DFT results

According to HLE16, triclinic In3Hg2Li3Se6S2 [P1, triclinic] has a calculated electronic band gap of 1.89 eV.
According to PBEsol, orthorhombic ordered Mg0.5Hg0.5S (100) [Pna21, orthorhombic] (thickness t = 3.5 Å) has a calculated electronic band gap of 2.10 eV.